Simulation summary

Within r2SCAN+rVV10, Cu2GeTe3 (Imm2, No. 44) (partner: sapphire(0001), face: (1 0 1)) is found to have a work of adhesion to sapphire(0001) by r2SCAN+rVV10 of 0.66 J/m² and a wetting ratio with sapphire(0001) by r2SCAN+rVV10 of 0.71. Hf4CN3 (R-3m, No. 166) was studied in r2SCAN+rVV10, where its work of adhesion to sapphire(0001) by r2SCAN+rVV10 equals 1.37 J/m². Ti3N (R-3c, No. 167) was studied in r2SCAN+rVV10, where its work of adhesion to sapphire(0001) by r2SCAN+rVV10 equals 2.20 J/m².